Computed values

DFT-r2SCAN run on CaSiTeO₆ in P-6c2 finished: modulus of rigidity = 62 GPa, E = 160 GPa